gaseous ZnCl2(NCMe) (name: (acetonitrile)dichlorozinc) was studied in binary-encounter-Bethe (BEB) theory on G0W0 levels//ωB97X-D3(BJ) (remark: not checked against measurements), where its electron energy at the peak of the ionization cross section equals 79 eV.
Within binary-encounter-Bethe (BEB) theory on G0W0 levels//ωB97X-D3(BJ), gaseous Bi(NMe2)2 (name: bis(dimethylamido)bismuth) (remark: not checked against measurements) is found to have an electron energy at the peak of the ionization cross section of 68 eV.